[r2SCAN meta-GGA] W2Si (Fddd): width of the photon-energy range with indefinite permittivity = 0.00 eV, C* value in CIELAB colour space = 4, perceptual lightness L* = 77, red–green coordinate a* = 2, b* color value (+ yellow, − blue) = 3, minimum principal-axis plasma energy ħω_p,min = 2.77 eV